Calculated properties

In₆AlP₂As₅ (space group Cm), neutral V(In) defect (site 4 of 6), 42-site supercell, all Δμ = 0 relative to the elemental phases
functional: r2SCAN+D3(BJ)-ATM
formation energy E_f: 4.54 eV

Fe2P-type Pd₂Ge, Bi(Ge) defect (site 1 of 2), dopant: Bi, 16.7%
functional: DFT (r2SCAN)
cell parameter a: 6.984 Å
c-axis length: 3.345 Å
average distance from the dopant site to its 9 nearest neighbors: 2.733 Å
lattice volume change on a per-atom basis: 4.388 %

D03 Fe₃Al
functional: PBEsol+DMFT
maximum long-time d-shell magnetic moment in the paramagnetic phase: 2.298 Bohr magnetons
largest unscreened (instantaneous) d-shell local moment: 2.598 Bohr magnetons

Heusler TiFe₂Sn
functional: hybrid DFT (HSE06)
lowest photon energy hν with α ≥ 10 μm⁻¹: 2.324 eV
reflectivity R(λ = 589 nm): 44.75 %
RI at 193 nm: 1.582

TaOI₂, neutral V(Ta) defect in a sheet, 32-site supercell, all Δμ = 0 relative to the elemental phases
functional: hybrid DFT (HSE06)
remark: doubtful: it includes the strain energy of another functional's geometry
formation energy E_f: 6.38 eV

CuHg₂GaSe₄ (space group I4̄2m)
functional: DFT (r2SCAN)
cell parameter a: 5.831 Å
c-axis length: 11.99 Å

Zr2Co3Si4 (space group P21/c), Nb substituting for Zr, 1 in 8
functional: DFT (r2SCAN)
density of states within about 0.4 eV of the Fermi energy: 0.496 states/eV per atom

SnZnS₂ (space group Cm), isolated sheet, 1-layer slab
functional: HSE06+D3
average nearest-neighbour interatomic distance: 2.408 Å
thickness excluding van der Waals radii: 3.026 Å
cell parameter a: 3.779 Å
lattice constant b: 10.31 Å